Simulation summary

formula; symmetry; method; formation enthalpy [eV atom⁻¹]
CePd2Ga3; P6/mmm; r²SCAN; -0.78